DFT results

Compound  Case  Theory  Remark  Result
nitrogen on the oxygen site with added hydrogen near the interface of a-HfO2 on a-In3GaZn2O8  within non-crystalline In3GaZn2O8, 2.6 Å from interface no. 1  HISS  one site in one model; a metastable level in HSE06; the glass itself may hold the carrier; the passivant doesn't stay bonded at the defect; includes a wider rearrangement of the stack; the same calculation in HSE06 missed its lab check  Fermi level above the amorphous In3GaZn2O8 VBM at which charge states +2 and +1 have equal formation energy 2.99 eV
interstitial O atom in the vicinity of the a-Al2O3/a-In3GaZn2O8 interface  2.5 Å into the amorphous In3GaZn2O8 from interface 2, bonded to 1 Ga + 2 In + 1 Zn at charge +1, bonded to 3 In + 1 Zn at charge -2  HISS  one site in one model; one charge is only metastable; the glass itself may hold the carrier; not converged with the cell's size; the same calculation in HSE06 missed its lab check  Fermi level above the amorphous In3GaZn2O8 VBM at which charge states 0 and -1 have equal formation energy 3.20 eV